Calculated properties

Task: estimate the rev-vdW-DF2 result for O atom adsorbed on Rh(211) at an O precoverage of 15.0 nm⁻² (periodic surface cell of 1.07 square nanometres) (remark: the search may have missed a lower arrangement of the layer).
Answer: shortest O–Rh bond length between adsorbate and surface 1.97 angstrom